Q: What does LDA give for the (100) orthorhombic ruthenium silicide Ru5Si3 surface in Pbam (13.0 Å film)?
A: The average nearest-neighbor distance ⟨dNN⟩ is 2.379 Å, the height difference between the highest and lowest nuclei in the film is 11.98 Å and the minimum nearest-neighbour distance is 2.311 Å.

Task: estimate the r²SCAN result for the (11-20) surface of MgCd2Zn2Te5 in R3m (6.7 Å film).
Answer: average nearest-neighbor distance ⟨dNN⟩ 2.678 Å, height difference between the highest and lowest nuclei in the film 5.065 Å and minimum nearest-neighbour distance 2.581 Å

Q: What does GGA-PBEsol give for a (0001) thin film of tantalum germanide TaGe2 (about 9 Å thick, with Nb for the outermost Ta)?
A: The average nearest-neighbor distance ⟨dNN⟩ is 2.630 Å, the thickness between the outermost atoms is 6.988 Å and the shortest interatomic distance between a substituted site and the remainder of the film is 2.563 Å.

Q: What does GGA-PBEsol give for the (110) tetragonal intermetallic MnFe surface in P4/mmm (6.9 Å film) (remark: doubtful)?
A: The average nearest-neighbor distance ⟨dNN⟩ is 2.318 Å, the height difference between the highest and lowest nuclei in the film is 5.030 Å and the minimum nearest-neighbour distance is 2.297 Å.

Task: estimate the r²SCAN result for the (101) ThCr2Si2-type Rh2BaAs2 surface (11.5 Å film).
Answer: average nearest-neighbor distance ⟨dNN⟩ 2.580 Å, height difference between the highest and lowest nuclei in the film 10.58 Å and minimum nearest-neighbour distance 2.348 Å

Task: estimate the GGA-PBEsol result for a (0001) thin film of Ti (about 12 Å thick, with Nb for the outermost Ti).
Answer: average nearest-neighbor distance ⟨dNN⟩ 2.866 Å, thickness between the outermost atoms 9.313 Å and shortest interatomic distance between a substituted site and the remainder of the film 2.876 Å

Q: What does rev-vdW-DF2 give for a freestanding sheet of CdCl2-type MnCl2 (1 layer) (remark: not the ground state)?
A: The average nearest-neighbor distance ⟨dNN⟩ is 2.531 Å, the thickness between the outermost atoms is 2.797 Å and the cell parameter a is 3.653 Å.

Task: estimate the GGA-PBE result for the (0001) hexagonal Li3Sb surface in P6_3/mmc (4.2 Å film).
Answer: average nearest-neighbor distance ⟨dNN⟩ 2.612 Å, height difference between the highest and lowest nuclei in the film 2.523 Å and minimum nearest-neighbour distance 2.523 Å